{"formula": "Cu2FeNi", "sg": "P4mm, No. 99", "xc": "DFT (r2SCAN)", "net magnetic moment μ [μB per atom]": 0.86}
{"formula": "CaGe2In2", "sg": "P-3m1, No. 164", "case": "sodium atom occupying a calcium lattice site (Na_Ca), 1 in 6", "xc": "WC", "DOS within ~0.4 eV of E_F [states/eV per atom]": 0.165}
{"formula": "monoclinic gallium(III) sulfide", "case": "antimony atom occupying a gallium lattice site (Sb_Ga) (site 1 of 2), 1 in 24", "xc": "HISS", "computed largest energy gap near the Fermi level [eV]": 2.953, "computed HOMO-LUMO energy gap ΔE_HL [eV]": 2.953, "observed": "undoped Ga2S3 (Cc): band gap = 2.8 eV"}
{"formula": "Cu3Pt", "sg": "I4/mmm, No. 139", "xc": "hybrid DFT (HSE06)", "computed band-gap energy [eV]": 0.00, "observed": "Cu3Pt (disordered fcc (A1), Fm-3m): band gap = 0 eV (metallic, no gap)"}
{"formula": "ordered PbSe0.375Te0.625", "sg": "P-4m2, No. 115", "case": "neutral tellurium vacancy (V_Te) (site 4 of 4), 32-atom cell, from the pure elements", "xc": "PET-OMat-S (machine-learned potential)", "ΔE_f [eV]": 1.81}
{"formula": "Ba3Cr2S6", "sg": "R-3c, No. 167", "case": "neutral chromium vacancy (V_Cr) (site 2 of 2), 44-atom cell", "xc": "PBEsol+DMFT", "remark": "not the ground state", "maximum PM-phase persistent d-shell moment [μ_B]": 3.120, "max. d-shell μ_inst [μ_B]": 3.343}
{"formula": "Mg2O8Si3", "sg": "C2/m, No. 12", "case": "(110) surface plane, 14.2 Å film", "xc": "HISS", "computed smallest valence-to-conduction band gap at the same k-point [eV]": 7.354}
{"formula": "ordered YGa0.2Al0.8", "sg": "P4/mmm, No. 123", "case": "(110) surface plane, 5.0 Å film", "xc": "HSE12s", "DOS within ~0.2 eV of E_F [states/eV per atom]": 0.655}
{"formula": "Fe4MnO8Zn", "sg": "F-43m, No. 216", "case": "neutral iron vacancy (V_Fe), 28-atom cell", "xc": "DFT (r2SCAN)", "DOS within ~0.4 eV of E_F [states/eV per atom]": 0.242, "spin polarization near the Fermi level [%]": 92.08, "total magnetization of the cell [μ_B]": 42, "largest local spin magnetic moment μ_spin [μ_B]": 4.072}
{"formula": "FeIrCo4", "sg": "Pmmm", "case": "(110) surface, 8.2 Å film", "xc": "DFT-PBEsol", "remark": "not the ground state", "net magnetic moment μ [μB per atom]": 1.54}
{"formula": "A15 trichromium silicide", "case": "platinum atom occupying a silicon lattice site (Pt_Si), 1 in 8", "xc": "PBEsol+DMFT", "maximum PM-phase persistent d-shell moment [μ_B]": 0.180, "max. d-shell μ_inst [μ_B]": 1.958}
{"formula": "In3La2Se6Y", "sg": "C2/m, No. 12", "xc": "DFT-PBEsol", "electron band mass [mₑ]": 0.68}
{"formula": "GePtSiTi2", "sg": "Pmc2_1, No. 26", "xc": "PET-MAD-S 1.6 (machine-learned potential)", "Hill shear modulus [GPa]": 79.32, "polycrystalline Young's modulus (Hill) [GPa]": 201.4, "highest Γ-point phonon frequency of the simulation cell [1/cm]": 406.4, "excess enthalpy over a mechanical mixture of P4/mbm Ti2PtSi2 and P4/mbm Ti2PtGe2 [meV per atom]": -1.946, "Poisson's ratio (Voigt–Reuss–Hill average)": 0.270, "polycrystalline longitudinal sound velocity [km/s]": 5.441}
{"formula": "Zr2CoNi", "sg": "P21/m", "case": "(010) surface, 8.0 Å film", "xc": "PBEsol+DMFT", "maximum PM-phase persistent d-shell moment [μ_B]": 0.184, "max. d-shell μ_inst [μ_B]": 1.439, "quasiparticle mass renormalisation": 1.138}
{"formula": "ordered W0.5Mo0.5Al", "sg": "P4mm, No. 99", "case": "(110) surface plane, 6.8 Å film", "xc": "HSE03+SOC", "DOS within ~0.2 eV of E_F [states/eV per atom]": 0.558}
{"formula": "Cr5V", "sg": "Cmmm, No. 65", "xc": "DFT-PBEsol", "Debye temperature Θ_D from the average sound velocity [K]": 595.4}
{"formula": "CN2NbTi2", "sg": "I4/mmm, No. 139", "case": "(001) surface plane, 12.8 Å film", "xc": "r2SCAN+D3(BJ)-ATM", "DOS within ~0.2 eV of E_F [states/eV per atom]": 0.323}
{"formula": "Au5Ba2Pt5", "sg": "Pmmm, No. 47", "case": "mercury atom occupying a gold lattice site (Hg_Au) (next to 2 Au and 4 Pt), 10% Hg", "xc": "DFT (r2SCAN)", "remark": "doubtful: the k-mesh, or the interpolation on it, may be too coarse", "cell parameter a [angstrom]": 4.477, "cell parameter along the b axis [angstrom]": 5.652, "c-axis lattice parameter [angstrom]": 9.846}
{"formula": "Al3Ir2RhZr3", "sg": "P31m, No. 157", "case": "neutral aluminum antisite on the iridium site (Al_Ir), 27-atom cell, from the pure elements", "xc": "PET-OMAD-S (machine-learned potential)", "ΔE_f [eV]": 1.28}
{"formula": "La4Sn3", "sg": "I-43d, No. 220", "case": "neutral carbon at an interstitial site (C_i), 28-atom cell, Sn-rich", "xc": "DFT-PBEsol", "ΔE_f [eV]": 1.53}
{"formula": "Y3Sc5N8", "sg": "Pm", "case": "neutral N vacancy (site 1 of 8), 32-atom cell, from the pure elements", "xc": "r2SCAN+D3(BJ)-ATM", "ΔE_f [eV]": 3.94}
{"formula": "AsIrTe", "sg": "P2_1/c, No. 14", "case": "(010) surface plane, 12.3 Å film", "xc": "hybrid DFT (HSE06)", "IP [eV]": 5.06}
{"formula": "CaO4Rh3", "sg": "Pm-3n, No. 223", "case": "neutral oxygen vacancy (V_O), 32-atom cell", "xc": "hybrid DFT (HSE06)", "remark": "doubtful: the average over energy may be far from the value at the Fermi level itself, and can even change the other way", "DOS within ~0.4 eV of E_F [states/eV per atom]": 0.451}
{"formula": "MoSi3Ti4", "sg": "Cmmm, No. 65", "xc": "r2SCAN+D3(BJ)", "DOS within ~0.4 eV of E_F [states/eV per atom]": 0.722}
{"formula": "Co7Ni5Pd2", "sg": "P3m1, No. 156", "case": "gold atom occupying a palladium lattice site (Au_Pd) (next to 6 Ni and 6 Pd), 16.7% Au", "xc": "r2SCAN+rVV10", "DOS within ~0.4 eV of E_F [states/eV per atom]": 0.974, "spin polarization near the Fermi level [%]": -69.83, "total magnetization of the cell [μ_B]": 50.6, "largest local spin magnetic moment μ_spin [μ_B]": 1.997}
{"formula": "As3GaIn4Sb2", "sg": "Cm, No. 8", "case": "(010) surface plane, 8.7 Å film", "xc": "PBEsol+D3(BJ)", "electron affinity [eV]": 3.77}
{"formula": "In9Sn2Bi", "sg": "P4/mmm", "case": "neutral In-on-Sn antisite, 24-atom cell, from the pure elements", "xc": "DFT (r2SCAN)", "ΔE_f [eV]": -0.28}
{"formula": "scandium niobate", "sg": "C2/m, No. 12", "case": "iron atom occupying a scandium lattice site (Fe_Sc), 1 in 6", "xc": "r2SCAN+rVV10", "total magnetization of the cell [μ_B]": 5, "largest local spin magnetic moment μ_spin [μ_B]": 4.016}
{"formula": "B1 neodymium phosphide", "case": "(001) surface plane, 5.8 Å film", "xc": "hybrid DFT (HSE06)", "electron affinity [eV]": 3.62}
{"formula": "SSe2Te2Zn5", "sg": "P1, No. 1", "xc": "hybrid DFT (HSE06)", "remark": "doubtful: it includes the strain energy of another functional's geometry", "excess enthalpy over a mechanical mixture of C2 Zn5S3Se2 and C2 Zn5Te3Se2 [meV per atom]": 13.48}
{"formula": "Ir2La2P3Pt2", "sg": "I-4m2, No. 119", "case": "(100) surface plane, 8.2 Å film", "xc": "hybrid DFT (HSE06)", "computed band-gap energy [eV]": 0.00}
{"formula": "Na5MoNO4", "sg": "Cmcm", "case": "As substituting for N, 1 in 4", "xc": "B3PW91", "computed largest energy gap near the Fermi level [eV]": 3.260, "computed HOMO-LUMO energy gap ΔE_HL [eV]": 3.260}